Computed values

Pnma Ir3Si4(100) on Fdd2 TiP2S6(100) | r2SCAN+rVV10 | shortest nearest-neighbour distance across the interface 2.13 angstrom | interface dipole barrier -0.39 eV